DFT results

Within r2SCAN0, Ba16Zr7MoO32 (P4/mmm) is found to have a density of 6.16 g/cm³ and an energy above competing phases of -3 meV/atom.
ZnBe3Se4 (P-43m) was studied in r²SCAN, where its energy of formation equals -0.89 eV per atom.